Calculated properties

formula, symmetry, case, theory, remark, volume [Å³/atom]
H1 K1 P1, #1, -, DFT-PBEsol, doubtful: two programs disagree under PBEsol, 23.9
Al5 Co2 Ni2 Rh1, #38, -0.5% biaxial strain parallel to (010), PET-OMat-S (machine-learned potential), -, 12.1
Al1 H6 Sm1, #166, -, DFT-r2SCAN, -, 8.9
Zr5CrN6, C2/m, -, DFT-HSE06, not the ground state, 11.4
Ge1 Mg1 Se4 Sn2, #6, -, r²SCAN+rVV10, -, 25.0
ordered Cu5Al0.5In0.5, #189, -, DFT-PBEsol, -, 12.3
BaPbSeTe, R3m, -, PET-MAD-S 1.6 (machine-learned potential), -, 35.9
UWN4, P4/mmm, +1% biaxial strain in the (001) plane, DFT-PBEsol, -, 10.9
Co2 Fe2 Ni5 Pt4, #8, -, DFT-PBEsol, -, 12.2
As1 Ba2 Cs2 P1, #99, -, DFT (LDA), -, 40.0
Mn1 Ti1 W1, #107, +1% biaxial strain parallel to (110), SevenNet-0 (machine-learned potential), doubtful: it relaxed to a cell whose proportions differ from the given one's by over 8%, 14.3
Au1 Mg1 Pd2, #131, [110] axis strained uniaxially by +0.5%, DFT-PBEsol, -, 15.6
Mo2 S5 Sn1 Te1, #156, -, rev-vdW-DF2, -, 20.4
Rh7 Ti1, #225, +1% biaxial strain parallel to (110), DFT-PBEsol, -, 13.8
C1 Te2, #164, -, SCAN+rVV10, -, 20.8
B3 In1 N4, #38, -, optB88-vdW, -, 9.9